DFT results

formula & system & method & remark & C-13 Fermi-contact coupling constant of the atom with the highest spin density, charge state 0 [MHz] \\
\hline
carbon dangling bond back-bonded to three silicon atoms near the interface of SiO2 on the polar basal faces of 4H-SiC (model #4) & C-face (000-1) 4H-SiC under study at interface 2 with SiO2, defect depth 1.0 Å in the 4H-SiC & hybrid DFT (HSE06) & one site in one model; this method missed its lab check & 107.8 \\